According to DFT-r2SCAN, BaLi2SiSTe2Se [Cm, no. 8] has an enthalpy of formation of -1.3 eV atom⁻¹.